{"formula": "beta-N₄Si₃", "case": "Ge–C complex (GeSi–CSi), net spin moment: 0 μB for charge -2, 1 μB for charge -3, metastable defect configuration for charge -2", "xc": "DFT-HSE06", "remark": "one charge is never the lowest (negative U)", "configuration-coordinate difference ΔQ between the q = -2 and q = -3 equilibrium geometries [amu^½ Å]": 5.42, "maximum displacement of any atom between the q = -2 and q = -3 geometries [Å]": 0.91}
{"formula": "wurtzite ZnO", "sg": "P63mc", "case": "Pd on Zn's site, charge +1, spin 3/2, about C3v symmetry", "xc": "PBEsol on HSE06 geometries", "total spin-up minus spin-down population of the O atoms [electrons]": 1.34, "total spin-up minus spin-down population of the Pd atoms [electrons]": 1.51, "total spin-up minus spin-down population of the Zn atoms [electrons]": 0.15}
{"formula": "diamond (C)", "case": "H–Mg complex (Hᵢ–Mg(C)), charge +1, spin 1, about C3v symmetry, nucleus: C with 4 C at 1.50 to 1.60 Å and 1 Mg at 1.99 Å, 1.53 Å from the atom with the most spin, mean of 3 alike", "xc": "r2SCAN on HSE06 geometries", "remark": "in a test radical the isotropic part was over 25% off the all-electron value", "A_iso(¹³C) [MHz]": -5.59, "dipolar ¹³C hyperfine coupling constant T (A∥ = a_iso + 2T) [MHz]": 1.14}
{"formula": "clean titanium (0001) surface", "case": "ordered monolayer of the amine C12H27N (R-NH2 → RNH2*, R = dodecyl), molecular coverage 3.85 nm⁻², 2 per periodic cell", "xc": "optB88-vdW on rev-vdW-DF2 geometries", "remark": "not checked against measurements; r2SCAN+rVV10's magnetism here may be an artefact; without spin, though the layer may be magnetic", "energy of reaction per attached molecule starting from the unfunctionalised substrate and the gas (negative if downhill) [eV]": -2.50}